Formula  Symmetry  Theory  Elastic shear modulus [GPa]  Young's modulus [GPa]
monoclinic Rb$_{2}$Ir$_{2}$Pt$_{2}$GeSiAs$_{2}$  C2  DFT-PBEsol  35  87
orthorhombic HfAu$_{3}$  Pmmn  DFT-r2SCAN  52  143
cubic Hf$_{3}$Cu$_{2}$Ag  Fd$\bar{3}$m  DFT-r2SCAN  25  70
orthorhombic AlTi$_{15}$O$_{32}$  Fmmm  r2SCAN+U  121  309
triclinic Na$_{2}$Ni$_{3}$O$_{7}$  P$\bar{1}$  DFT-PBEsol  27  72
monoclinic Ti$_{4}$N$_{3}$  C2/m  DFT-r2SCAN  134  337
cubic Nd$_{2}$Ge$_{2}$O$_{7}$  Fd$\bar{3}$m  r2SCAN+rVV10  109  277
hexagonal HgBe$_{3}$Te$_{4}$  P6$_{3}$mc  r2SCAN+rVV10  31  77
NiOs15As32  C2/m  DFT-r2SCAN  128  309
AgTaF8  Pbcn  r2SCAN+rVV10  14  35
cubic Sc$_{4}$Ir$_{7}$As$_{6}$  Im$\bar{3}$m  DFT-r2SCAN  66  178
In5Os(BO3)6  P-3  DFT-r2SCAN  77  202